We ran r2SCAN+U on trigonal Tl3Zn2VF9 in P-3m1 and found that its spontaneous magnetization is 0.16 T.

When Ca2ZrVO6 in P21/c is calculated with r2SCAN+U, the spontaneous magnetization is 0.098 T.